Calculated properties

Within r²SCAN+rVV10, layered hexagonal phase of Al0.67Sc0.33N containing calcium at 8.33% and titanium at 8.33% of the cation sites, constrained to stay flat (stress-free, one quasi-random Al24Sc16Ti4Ca4N48 cell) is found to have an effective coordination number of Ca of 4.9, a mean bond length of Ca of 2.269 Å, an effective coordination number of N of 4.4 and a mean bond length of N of 2.040 Å.